First-principles data

HSEsol gives Pb3Sn3STe5 (Pmmm) (remark: doubtful: the gap is so narrow that the bands may be crossed or inverted) a calculated smallest direct gap of 0.131 eV.

PBE predicts that Ni₈GeSi₃ (#6) (-1.2% [001] uniaxial strain) has a volume of 11.3 Å³ per atom.

PBEsol gives CoRh (#156) (P3m1 ordered phase, 38% dissimilar pairs) a volume of 12.2 Å³ per atom.

PBE predicts that zirconium titanate (#12) has a mean electron mass of 0.80 electron masses.

PBE gives Nb₂Zr₂HfN₅ (#160) (at p = 12 GPa) a volume of 11.0 Å³ per atom.

SCAN predicts that Ta2MoSi6 (C222) (remark: doubtful: it includes the strain energy of another functional's geometry) has an energy of formation of -0.40 eV per atom.

PBE+D3(BJ) gives MoW₃TeSe₇ (#6) ((001) biaxial strain, ε_∥ = +3%, ε_⊥ = 0) a mean distance to the nearest neighbour of 2.576 Å, a shortest distance from Se to its first shell of neighbours of 2.516 Å and a longest distance from Se to its first shell of neighbours of 2.728 Å.

SevenNet-l3i5 (machine-learned potential) predicts that Mn₂NAs (#187) has an elastic constant C44 of 35.55 GPa, a Poisson's ratio (Hill average) of 0.446, a longitudinal speed of sound in a polycrystal of 6.560 km/s, a transverse speed of sound in a polycrystal of 2.055 km/s and an elastic Debye temperature of 312.1 K.